Computed values

Formula, Case, Method, Remark, Relative energy with respect to the polar structure [meV per 10-atom cell]
monolayer CuInP2S6 in the CuInP2S6-type structure, "-4% biaxial strain, nonpolar reference structure in the polar cell", r2SCAN+rVV10, not checked against measurements, 86.85